At the PBEsol level, WO3 in Pm-3m (-3% axial strain along [110] at fixed cross-section) shows a computed band gap of 0.53 eV. Measurements on unstrained WO3 (phase not stated) find a band gap of 2.7 eV (indirect, approximate). At the PBE level, Fe4Ta4Si7 in I4/mmm shows a mean atomic volume of 13.1 Å³ per atom. At the PBE level, Sc2GeHfO7 in Cm (-1% biaxial strain in the (001) plane) shows a mean atomic volume of 13.7 Å³ per atom. According to PBE, AuCuSn8 in C222 ((100)-plane biaxial strain: -2.4%) has a lattice parameter a of 6.777 angstrom, a unit-cell parameter b of 11.44 angstrom, a c-axis lattice parameter of 6.375 angstrom, a mass density of 8.129 g/cm^3, a mean NN distance of 2.802 angstrom and a shortest bond length from Cu to its first coordination sphere of 2.762 angstrom. According to PBE, TaNbC2 in P-6m2 has a formation energy of -0.58 eV per atom. At the PBEsol level, BaSrZr2O6 in P4/mmm shows a m_e* of 0.48 m₀. According to PBE, AuAg9In2 in Cmmm (applied [001]–[010] shear of +2.25%) has an electronic density of states near the Fermi level (within about 0.4 eV) of 0.297 states/eV per atom, a strain energy per atom of 0.975 meV atom⁻¹ and a stress in shear of 0.733 GPa. According to PBE, Ca3TiCBi2 in P-6m2 has an electronic density of states near the Fermi level (within about 0.4 eV) of 0.688 states/eV per atom.